{"formula": "atomic Al adsorbed on Al/Ni-terminated NiAl(110) precovered with 10.7 O per nm²", "case": "slab area 0.94 × 10⁻¹⁴ cm² per cell", "xc": "r2SCAN+rVV10//rev-vdW-DF2", "remark": "the same calculation in rev-vdW-DF2 missed its lab check on clean surfaces", "ΔE_form vs. Al(s) [eV]": -1.37, "adsorption energy relative to that on the clean surface (positive = destabilized) [eV]": -1.65}
{"formula": "gas-phase dissociative ionization e⁻ + Si(OH)(OtBu) → Si(OtBu)⁺ + OH + 2 e⁻", "xc": "CCSD(T)//ωB97X-D3(BJ)", "remark": "not checked against measurements", "thermodynamic threshold energy at 0 K [eV]": 11.19}
{"formula": "Mo on Ir(111)-supported pseudomorphic bilayer Cu (one adatom)", "xc": "transition-state theory on r2SCAN+rVV10", "remark": "not checked against measurements; the adatom is metastable, as it's lower once it enters or rearranges the surface; functionals disagree on its spin; the added element's arrangement is assumed; only a scale, as the barrier is under 3 kT", "site-to-site jump frequency per path along the easiest direction at 25 °C [s⁻¹]": 6.4e+11, "site-to-site jump frequency per path along the easiest direction at 100 °C [s⁻¹]": 9.1e+11, "site-to-site jump frequency per path along the easiest direction at 250 °C [s⁻¹]": 1.4e+12, "site-to-site jump frequency per path along the easiest direction at 400 °C [s⁻¹]": 1.7e+12}
{"formula": "dissociation of adsorbed CH3CHC into adsorbed CH2CHC and H on Ru(10-11)", "xc": "r2SCAN+rVV10//rev-vdW-DF2", "remark": "not checked against measurements", "ΔE_r (each adsorbed species calculated separately) [eV]": -0.60}